Computed values

Compound	System	Functional	Remark	Result
Ga2O3 in the amorphous state	Ga atom (bonded to 4 O; 3.93 Å from the defect) at interstitial H (charge -1; as a hydroxyl; nearest metals Ga at 2.4 Å, Ga at 2.5 Å, Ga at 2.5 Å, Ga at 2.6 Å and Ga at 2.7 Å)	HSE06 on r2SCAN geometries	such values missed their lab check; a learned potential made the glass; metals trap two of the electrons, and in HSE06 such forms are almost never as stable as charge +1; includes a lasting rearrangement of the glass	⁷¹Ga quadrupolar coupling constant C_Q 18.1 MHz
InGaZnO4 in the amorphous state	Ga atom (bonded to 4 O at 1.80 to 1.92 Å), quenched structure 2, no defects	HSE06 on r2SCAN geometries	such values missed their lab check; a learned potential made the glass	⁷¹Ga quadrupolar coupling constant C_Q 21.8 MHz
amorphous In-Ga-Zn-O (In:Ga:Zn = 2:2:1)	Ga atom (bonded to 4 O; 2.77 Å from the defect) at interstitial H (charge -1; as a hydroxyl; nearest metals In at 2.5 Å, In at 2.7 Å, Ga at 2.8 Å, In at 2.8 Å and In at 2.9 Å)	r²SCAN	such values missed their lab check; a learned potential made the glass; metals trap two of the electrons, and in HSE06 such forms are almost never as stable as charge +1	⁷¹Ga quadrupolar coupling constant C_Q -17.9 MHz; asymmetry parameter η of the electric field gradient tensor 0.33
amorphous In-Ga-Zn oxide (In:Ga:Zn = 1:4:1)	Ga atom (bonded to 4 O; 2.42 Å from the defect) (the higher in coupling of 2 such) at interstitial H (charge -1; as a hydroxyl; nearest metals Ga at 2.4 Å, Ga at 2.4 Å, Ga at 2.4 Å, Ga at 2.5 Å and Ga at 2.8 Å)	r²SCAN	such values missed their lab check; a learned potential made the glass; it may ionize in a larger cell; metals trap two of the electrons, and in HSE06 such forms are almost never as stable as charge +1	⁷¹Ga quadrupolar coupling constant C_Q 6.2 MHz; asymmetry parameter η of the electric field gradient tensor 0.11
amorphous In-Ga oxide (In:Ga = 1:5)	Ga atom (bonded to 5 O; 2.67 Å from the defect) at an O vacancy holding two H (charge 0; as two H on metals; the missing O was bonded to 1 In and 3 Ga; nearest metals Ga at 2.1 Å, Ga at 2.1 Å, In at 2.3 Å, Ga at 2.8 Å and In at 3.5 Å)	r²SCAN	such values missed their lab check; a learned potential made the glass	⁷¹Ga quadrupolar coupling constant C_Q -21.9 MHz; asymmetry parameter η of the electric field gradient tensor 0.33
amorphous In-Ga-Zn oxide (In:Ga:Zn = 1:3:2)	Ga atom (bonded to 4 O; 3.06 Å from the defect) at an O vacancy holding two H (charge 0; as two H on metals; the missing O was bonded to 2 In and 1 Ga; nearest metals In at 1.8 Å, Ga at 1.8 Å, In at 2.3 Å, Ga at 3.1 Å and Ga at 3.2 Å)	r²SCAN	such values missed their lab check; a learned potential made the glass	⁷¹Ga quadrupolar coupling constant C_Q 12.7 MHz; asymmetry parameter η of the electric field gradient tensor 0.71
amorphous In-Ga-Zn-O (In:Ga:Zn = 3:1:1)	Ga atom (bonded to 4 O; 3.50 Å from the defect) at an O vacancy holding one H (charge +1; as H on metal; the missing O was bonded to 3 In and 1 Ga; nearest metals Ga at 2.0 Å, In at 2.3 Å, In at 2.4 Å, In at 2.5 Å and In at 2.9 Å)	LAK on r2SCAN geometries	such values missed their lab check; a learned potential made the glass	⁷¹Ga quadrupolar coupling constant C_Q 33.6 MHz
a-In-Ga-O (cation ratio In:Ga = 1:2)	Ga atom (bonded to 4 O; 3.02 Å from the defect) at an O vacancy holding one H (charge -1; as H on metal; the missing O was bonded to 2 In and 1 Ga; nearest metals Ga at 1.5 Å, In at 2.0 Å, In at 2.4 Å, Ga at 3.0 Å and Ga at 3.4 Å)	r²SCAN	such values missed their lab check; a learned potential made the glass; metals trap two of the electrons, and in HSE06 such forms are almost never as stable as charge +1	⁷¹Ga quadrupolar coupling constant C_Q -14.4 MHz; asymmetry parameter η of the electric field gradient tensor 0.69
amorphous Ga-Zn oxide (Ga:Zn = 5:1)	Ga atom (bonded to 4 O; to 5 O without the defect; 3.45 Å from the defect) at an O vacancy holding one H (charge +1; as H on metal; the missing O was bonded to 2 Ga and 2 Zn; nearest metals Ga at 1.9 Å, Zn at 2.0 Å, Zn at 2.3 Å, Ga at 2.4 Å and Ga at 3.2 Å)	r²SCAN	such values missed their lab check; a learned potential made the glass	⁷¹Ga quadrupolar coupling constant C_Q 17.2 MHz; asymmetry parameter η of the electric field gradient tensor 0.83
amorphous In-Ga-Zn-O (In:Ga:Zn = 3:1:2)	Ga atom (bonded to 4 O; 3.40 Å from the defect) at an O vacancy (charge 0; the missing O was bonded to 4 In; nearest metals In at 1.7 Å, In at 2.1 Å, In at 2.2 Å, In at 2.4 Å and Ga at 3.4 Å)	HSE06 on r2SCAN geometries	such values missed their lab check; a learned potential made the glass; includes a lasting rearrangement of the glass; the sign means little, as η is near 1	⁷¹Ga quadrupolar coupling constant C_Q 16.1 MHz
amorphous In-Ga-Zn-O (In:Ga:Zn = 1:2:1)	Ga atom (bonded to 4 O; 2.86 Å from the defect) at an O vacancy (charge 0; the missing O was bonded to 1 In and 2 Ga; nearest metals Ga at 1.4 Å, In at 1.7 Å, Ga at 2.9 Å, Zn at 3.3 Å and Ga at 3.4 Å)	HSE06 on r2SCAN geometries	such values missed their lab check; a learned potential made the glass	⁷¹Ga quadrupolar coupling constant C_Q 25.2 MHz